First-principles data

At the HSE06-D3(BJ)//r2SCAN+rVV10 level, the etch step (*Ge)(*Si)(*SiH)Ge(OH) + H2O(g) → (*Si)(*SiH)Ge(OH)2 + *GeH (H2O breaking the Ge-Ge back bond) on Si0.5Ge0.5(100)-(2×1), with one H on each dimer atom (at the Ge that starts bonded to O at 1.81, Si at 2.40, Si at 2.47 and Ge at 2.45 Å, whose 2.45 Å bond breaks, 1.22 nm² cell) (remark: not checked against measurements; one random arrangement of the alloy) shows a pre-reaction adsorption energy (negative = favorable) of -0.46 eV and an E(product) − E(separated reactants) of 0.68 eV. At the ωB97M-V//r2SCAN+rVV10 level, the ligand transfer F* + Al(C2H5)3 → C2H5* + AlF(C2H5)2, which hands C2H5 to a top Hf atom (originally bonded to 6 F) on HfF4(100) (1.52 nm² cell) (remark: not checked against measurements) shows a pre-reaction adsorption energy, negative for a bound state of -1.75 eV, an E$_{rxn}$, isolated reactants to isolated products of 0.10 eV, an E(adsorbed products) − E(separated reactants) of -1.97 eV, an E$_{des}$ of the gaseous product of 2.07 eV and a net reaction energy including product desorption, relative to the separated reactants, for the lowest-energy surface form found of -0.06 eV. At the RPBE//r2SCAN+rVV10 level, the reaction AsH3(g) + Cl* → AsH2* + HCl(g) (exchange with a surface group; the molecule's H atom bonds to the surface group's Cl atom, and the rest of the molecule stays on the surface) at a surface Al atom on (110) surface of AlAs, otherwise clean (an adjacent arsenic terminated by hydrogen, lateral cell area 1.36 nm²) (remark: not checked against measurements) shows an adsorption energy prior to reaction (negative values indicate binding) of -0.38 eV, an E(separated products) − E(separated reactants) of 1.32 eV, an energy change on going from infinitely separated reactants to surface-bound products, before any desorb of 1.24 eV and a gaseous product desorption energy of 0.08 eV. At the HSE06-D3(BJ)//r2SCAN+rVV10 level, the reaction N-H* + Si(OMe)4 → N-Si(OMe)3* + MeOH (first ligand exchange) on β-Si$_3$N$_4$(0001) functionalized with 6.0 NH$_2$ and 6.0 NH per square nanometer (1.50 nm² surface cell) (remark: not checked against measurements) shows an adsorption energy prior to reaction (negative values indicate binding) of -0.72 eV, an E(separated products) − E(separated reactants) of -0.21 eV, a reaction energy from separated reactants to separated products at the most favorable site found of -0.27 eV, an energy change on going from infinitely separated reactants to surface-bound products, before any desorb of -0.37 eV and a gaseous product desorption energy of 0.16 eV.